First-principles data

When trigonal Sn2SeCl2 (space group #164) is calculated with HSE, the calculated electronic band gap is 1.50 eV.

When antiperovskite Lu3InN (space group Pm-3m) is calculated with r2SCAN+rVV10, the calculated electronic band gap is 0.00 eV.

When monoclinic ZrTi2Cl6 (space group #12) is calculated with r2SCAN+U+rVV10, the calculated electronic band gap is 0.60 eV.

When NaAgOs2O6 (space group C2/c) is calculated with r²SCAN, the calculated electronic band gap is 0.00 eV.

When cubic ordered K0.5Na0.5MgF3 (space group #225) is calculated with r2SCAN+U, the calculated electronic band gap is 7.50 eV.

When hexagonal LaHg3 (space group #194) is calculated with r²SCAN, the calculated electronic band gap is 0.00 eV.

We ran GGA-PBE on orthorhombic titanium(IV) oxide (space group #62) and found that its calculated electronic band gap is 2.93 eV. When TiO2 (anatase, I41/amd) is measured, the band gap is 3.2 eV.

We ran HSE on tetragonal CuGaCl4 (space group #112) and found that its calculated electronic band gap is 3.78 eV.

We ran DD-RSH-CAM on olivine-type Mg2SiS4 and found that its calculated electronic band gap is 4.79 eV.

When trigonal BaB2S2O10 (space group #154) is calculated with r²SCAN, the calculated electronic band gap is 6.68 eV.

We ran HSE on cubic Cs2BaPuO6 (space group #225) and found that its calculated electronic band gap is 2.41 eV.

When orthorhombic Li(NH3)Br (space group #31) is calculated with r2SCAN+rVV10, the calculated electronic band gap is 5.02 eV.